DFT results

We ran DFT-HSE06 on SnPb<sub>3</sub>Te<sub>4</sub> in C2/m, no. 12 (remark: doubtful) and found that its reciprocal of the direction-averaged inverse hole effective mass is 0.108 m0.

When Sn<sub>2</sub>ZrC<sub>3</sub> in Imm2, no. 44 is calculated with EV93, the reciprocal of the direction-averaged inverse hole effective mass is 0.619 m0.

We ran DFT-PBEsol on GaAl4P2As3 in R3m and found that its reciprocal of the direction-averaged inverse hole effective mass is 0.231 m0.

We ran rev-vdW-DF2 on Rb2CaMgF6 in Fm-3m (remark: doubtful) and found that its reciprocal of the direction-averaged inverse hole effective mass is 3.313 m0.

When YRbSeTe in R3m, no. 160 is calculated with mTASK, the reciprocal of the direction-averaged inverse hole effective mass is 0.546 m0.

We ran DFT (LDA) on Sr6ZrO8 in Fm-3m (remark: doubtful) and found that its reciprocal of the direction-averaged inverse hole effective mass is 1.288 m0.

We ran r2SCAN+D3(BJ)-ATM on IrCsSe<sub>2</sub> in P-3m1, no. 164 and found that its reciprocal of the direction-averaged inverse hole effective mass is 0.869 m0.

We ran DFT-r2SCAN on B<sub>5</sub>N<sub>2</sub>P<sub>2</sub>As in I-4m2, no. 119 and found that its reciprocal of the direction-averaged inverse hole effective mass is 0.279 m0.

We ran DFT-r2SCAN on WSnS2Te2 in C2 and found that its reciprocal of the direction-averaged inverse hole effective mass is 0.424 m0.

When Li<sub>2</sub>CaS<sub>2</sub> in P-3m1, no. 164 is calculated with rev-vdW-DF2, the reciprocal of the direction-averaged inverse hole effective mass is 0.635 m0, the polycrystalline shear modulus in the Voigt-Reuss-Hill approximation is 36.91 GPa, the polycrystalline Young's modulus (Hill) is 88.72 GPa, the stiffness matrix element C11 is 96.18 GPa and the stiffness matrix element C12 is 24.29 GPa.

When Bi<sub>2</sub>Li<sub>2</sub>O<sub>2</sub>SSe in P4mm, no. 99 is calculated with vdW-DF2, the reciprocal of the direction-averaged inverse hole effective mass is 0.879 m0.

When InHgCsCl<sub>6</sub> in P312, no. 149 is calculated with r2SCAN+D4 (remark: doubtful), the reciprocal of the direction-averaged inverse hole effective mass is 4.491 m0.

When ZnSnS<sub>2</sub> in R3m, no. 160 is calculated with DFT (LDA), the reciprocal of the direction-averaged inverse hole effective mass is 0.562 m0.

When Mg2Ge2P3Bi in C2 is calculated with HLE16, the reciprocal of the direction-averaged inverse hole effective mass is 0.289 m0.

We ran vdW-DF3-opt2 on AuLiS in Cmcm, no. 63 and found that its reciprocal of the direction-averaged inverse hole effective mass is 0.661 m0, its polycrystalline shear modulus in the Voigt-Reuss-Hill approximation is 8.11 GPa, its polycrystalline Young's modulus (Hill) is 21.91 GPa, its Voigt-Reuss-Hill Poisson ratio ν<sub>VRH</sub> is 0.350 and its longitudinal wave velocity of the polycrystalline aggregate is 2.294 km s⁻¹.

When scandium arsenate (ScAsO<sub>4</sub>) in P2/c, no. 13 is calculated with DFT-PBEsol (remark: doubtful), the reciprocal of the direction-averaged inverse hole effective mass is 2.694 m0.

When CsH<sub>2</sub>PO<sub>3</sub>S in Cm, no. 8 is calculated with DFT-r2SCAN (remark: doubtful), the reciprocal of the direction-averaged inverse hole effective mass is 4.832 m0.

We ran r2SCAN+SOC on ordered In<sub>0.75</sub>Al<sub>0.25</sub>Sb<sub>0.5</sub>As<sub>0.5</sub> in C2, no. 5 and found that its reciprocal of the direction-averaged inverse hole effective mass is 0.064 m0.

When Ba3MgO4 in R-3c is calculated with DFT-PBEsol (remark: doubtful), the reciprocal of the direction-averaged inverse hole effective mass is 1.139 m0.

We ran DFT-PBEsol on NaCsTe in P-6m2, no. 187 and found that its reciprocal of the direction-averaged inverse hole effective mass is 0.605 m0, its polycrystalline shear modulus in the Voigt-Reuss-Hill approximation is 7.75 GPa, its polycrystalline Young's modulus (Hill) is 19.78 GPa, its stiffness matrix element C11 is 33.57 GPa and its stiffness matrix element C12 is 16.39 GPa.

When ordered Sc<sub>0.25</sub>In<sub>0.25</sub>Al<sub>0.5</sub>N in Cm, no. 8 is calculated with DFT-PBEsol (remark: doubtful), the reciprocal of the direction-averaged inverse hole effective mass is 0.688 m0.

We ran SG4 on FrCdCl3 in Pm-3m and found that its reciprocal of the direction-averaged inverse hole effective mass is 0.593 m0, its polycrystalline shear modulus in the Voigt-Reuss-Hill approximation is 16.14 GPa, its polycrystalline Young's modulus (Hill) is 41.77 GPa, its stiffness matrix element C11 is 60.40 GPa and its stiffness matrix element C12 is 20.43 GPa.

When Sc3In2GaN6 in P-3m1 is calculated with r2SCAN+rVV10, the reciprocal of the direction-averaged inverse hole effective mass is 0.634 m0.

When CdBeGe<sub>2</sub>Sb<sub>4</sub> in I-4, no. 82 is calculated with AK13, the reciprocal of the direction-averaged inverse hole effective mass is 0.091 m0.